Calculations on an ordered monolayer of the amine C4H11N (R-NH2 → RNH2*, R = butyl) on clean rutile TiO₂(110) slab (areal density 5.23 nm⁻², 2-molecule supercell) with BEEF-vdW on rev-vdW-DF2 geometries (remark: this kind of calculation missed its lab check; sensitive to the slab's thickness; such changes were mostly too negative; not every molecule is bonded to the surface) yield a vacuum level shift ΔE_vac on coating, excluding band bending of -1.77 eV.